Simulation summary

Within PBEsol on rescaled r2SCAN geometries, a free-standing 0.67 nm thick (10-11) film of Ti (P63/mmc) (6 atomic layers, both faces Ti-terminated and cut 0.37 Å above the next layer) (remark: not checked against measurements) is found to have an excess energy with respect to bulk at 0 K of 0.674 eV per atom and an effective surface energy γ_eff at 0 K (excess energy per nominal area) of 2.14 J m-2.

A self-supporting film (orientation (110), thickness 1.86 nm) of ruthenium monosilicide (Pm-3m) (9-atomic-layer-thick film) was studied in r²SCAN (remark: not checked against measurements), where its excess energy with respect to bulk at 0 K equals 0.139 eV per atom and its effective surface energy γ_eff at 0 K (excess energy per nominal area) equals 1.67 J m-2.

Within r²SCAN, a self-supporting film (orientation (110), thickness 1.18 nm) of hafnium disilicide (Cmcm) (20 atomic layers, symmetric Si termination, as-cut d_12 = 0.38 Å to the subsurface Si layer) (remark: not checked against measurements) is found to have an energy per atom relative to the bulk crystal at 0 K (excess atoms referenced to diamond-structure Si) of 0.289 eV per atom and a 0 K surface excess energy per nominal area with a diamond-cubic silicon reservoir for off-stoichiometric atoms of 1.69 J m-2.

A free-standing 1.03 nm diameter [10-10] nanowire of Pt2Al3 (P-3m1) (38 atoms per repeat, as Al22Pt16) was studied in r²SCAN (remark: not checked against measurements), where its energy ΔE above the bulk crystal at T = 0 K with Pt metal as the reservoir for atoms in excess of stoichiometry equals 0.682 eV per atom and its surface energy per nominal area at 0 K (excess atoms referenced to Pt metal) equals 1.76 J m-2.

A self-supporting film (orientation (112), thickness 1.88 nm) of Al3Hf (I4/mmm) (D0_22 structure, 8 atomic layers thick) was studied in r²SCAN (remark: not checked against measurements), where its excess energy with respect to bulk at 0 K equals 0.185 eV per atom and its effective surface energy γ_eff at 0 K (excess energy per nominal area) equals 1.64 J m-2.

A free-standing 0.56 nm diameter [110] nanowire of OsSi (Pm-3m) (8 atoms per repeat, as Os4Si4) was studied in r²SCAN (remark: not checked against measurements; magnetic here, unlike the bulk, perhaps spuriously), where its excess energy with respect to bulk at 0 K equals 1.497 eV per atom and its effective surface energy γ_eff at 0 K (excess energy per nominal area) equals 2.63 J m-2.

An unsupported Ø 0.63 nm nanowire with [100] axial orientation, made of Os2Al3 (I4/mmm) (Al4Os3 per period, 7 atoms in total) was studied in PBEsol on rescaled r2SCAN geometries (remark: not checked against measurements), where its energy ΔE above the bulk crystal at T = 0 K with Os metal as the reservoir for atoms in excess of stoichiometry equals 1.669 eV per atom and its surface energy per nominal area at 0 K (excess atoms referenced to Os metal) equals 3.07 J m-2.

Within PBEsol on rescaled r2SCAN geometries, an unsupported Ø 1.17 nm nanowire with [100] axial orientation, made of OsAl (Pm-3m) (Al12Os12 per period, 24 atoms in total) (remark: not checked against measurements) is found to have an excess energy with respect to bulk at 0 K of 0.855 eV per atom and an effective surface energy γ_eff at 0 K (excess energy per nominal area) of 2.98 J m-2.